1. Fe$_{5}$Co$_{3}$Ni$_{2}$ [Cmmm], (001) biaxial strain, ε = +2%: DFT (PBEsol) average DOS within approximately ±0.2 eV of the Fermi level 1.030 states/eV per atom, electron spin polarization in an energy window around E$_{F}$ -57.00 %, maximum site-projected spin moment 2.580 μ_B, energy difference ΔE with respect to the unstrained lattice -0.127 meV atom⁻¹, avg. in-plane stress (+ = tension) -0.017 GPa
2. MgRuP$_{2}$ [R3m]: DFT (PBEsol) (remark: doubtful: the average over energy may be far from the value at the Fermi level itself, and can even change the other way) average DOS within approximately ±0.2 eV of the Fermi level 0.833 states/eV per atom